DFT results

SrInBF6 (space group P1), two-dimensional structure, 2-layer
functional: DFT-HSE06
me*: 0.64 m_e

Zr2TiVN4 (space group R3m)
functional: DFT-PBEsol
lowest Γ-point phonon frequency excluding acoustic modes (imaginary reported as negative): 141.6 cm-1

Cd2HgZnS4 (space group P1), neutral S vacancy (next to 1 Cd, 2 Hg and 1 Zn), 32-atom cell
functional: PBEsol+D3
calculated maximum gap around the Fermi energy: 1.667 eV
calculated energy separation between the highest filled and lowest empty states: 1.667 eV

CoRhTe2Br2 (space group Pm)
functional: DFT-HSE06
remark: doubtful: it includes the strain energy of another functional's geometry
mixing enthalpy with respect to R3m CoTeBr and R3m RhTeBr: 4.185 meV per atom

Sc6As3SeS2 (space group C2/m), neutral Sc-on-As antisite (site 2 of 2), 36-atom cell
functional: DFT-PBEsol
density of states N(E) averaged over approximately EF ± 0.4 eV: 0.502 states/eV per atom

Mg2GeO4 (space group Fd-3m), Cu substituting for Ge, 1 in 8
functional: BEEF-vdW
total spin moment ms of the cell: 3 μ_B
highest spin moment of any atom: 0.993 μ_B

ordered Pb2SnS2.5Se0.5 (space group Pm), S-site Br (site 1 of 5), 1/20 substitution
functional: TM
remark: doubtful: it includes the strain energy of another functional's geometry
substitutional energy: 0.08 eV

Ag2Cu5 (space group I4/mmm), (101) surface, 8.2 Å film
functional: MEAM (force field)
surface energy σ: 1.20 J/m^2

Al12Si (space group Im-3)
functional: r2SCAN+D3(BJ)
formation enthalpy: 0.13 eV atom⁻¹

ordered Mg0.5Zn0.5S0.5Se0.5 (space group Cm)
functional: DFT-PBEsol
formation enthalpy: -1.01 eV atom⁻¹

YCuS2 (space group P212121), (001) slab, film thickness 18.5 Å
functional: DFT-HSE06
calculated band-gap energy: 2.11 eV

ordered Cd0.75Zn0.25Te (space group Pmc21)
functional: r2SCAN+rVV10
mean atomic volume: 32.9 A^3/atom

Lu2Ir2O7 (space group Fd-3m)
functional: DFT-PBEsol
density of states N(E) averaged over approximately EF ± 0.4 eV: 0.450 states/eV per atom

NiCu3 (space group C2/m), neutral O interstitial, 32-atom cell
functional: optB88-vdW+U
density of states N(E) averaged over approximately EF ± 0.4 eV: 0.306 states/eV per atom

Fe5Pt3 (space group Cmmm), neutral Fe-site vacancy (site 3 of 3), simulation box of 32 atoms
functional: OFR2
density of states N(E) averaged over approximately EF ± 0.4 eV: 0.811 states/eV per atom
degree of spin polarisation around EF: -52.94 %
total spin moment ms of the cell: 60.24 μ_B
highest spin moment of any atom: 3.013 μ_B

Ta2MoSi2 (space group P4/mbm), (100) slab, film thickness 6.5 Å
functional: DFT-HSE06
EA: 4.40 eV

InGaAl4SbAs5 (space group Cm)
functional: DFT-HSE06
mixing enthalpy with respect to Cm InGaAl4Sb6 and Cm InGaAl4As6: 29.13 meV per atom

Si3GeS4 (space group C2)
functional: rev-vdW-DF2
formation enthalpy: -0.43 eV atom⁻¹

Li2MgI4 (space group Cmmm)
functional: AM05
calculated maximum gap around the Fermi energy: 3.471 eV
calculated energy separation between the highest filled and lowest empty states: 3.471 eV

ScInCrF6 (space group C2)
functional: DFT-r2SCAN
mean atomic volume: 17.7 A^3/atom

VMn5Ga4 (space group P4/mmm), (110) slab, film thickness 6.0 Å
functional: DFT (LDA)
remark: doubtful
WF: 4.80 eV

Sc4Pd5Ag (space group P4/mmm), (110) slab, film thickness 9.3 Å
functional: DFT-PBEsol
surface energy σ: 1.29 J/m^2

wolframite-type gallium orthoniobate, (001) slab, film thickness 4.9 Å
functional: DFT-HSE06
EA: 3.81 eV

ordered PbZr0.5Ti0.5O3 (space group P4mm), neutral O-site vacancy (next to 2 Ti), 30-atom cell, μi = μi(pure element)
functional: DFT-PBEsol
energy of formation: 4.68 eV